Al-site Ti (Ti_Al) in 2H-AlN (charge -1, spin 1, about C3v symmetry, nucleus: Al with 4 N at 1.89 to 1.93 Å, 4.73 Å from the atom with the most spin) was studied in HSE06, where its quadrupole coupling constant CQ(²⁷Al) equals 2.39 MHz, its electric field gradient asymmetry parameter equals 0.00 and its site spin magnetisation (Voronoi-cell integration) equals 0.001 electrons. Al-site Zn adjacent to an interstitial Cu atom (Zn_Al–Cu_i) in sapphire (Al2O3) (charge +1, spin 1/2, about C1 symmetry, nucleus: Al with 6 O at 1.83 to 1.97 Å and 1 Cu at 2.28 Å, 2.28 Å from the atom with the most spin) was studied in PBEsol on HSE06 geometries, where its quadrupole coupling constant CQ(²⁷Al) equals -2.30 MHz and its site spin magnetisation (Voronoi-cell integration) equals -0.002 electrons.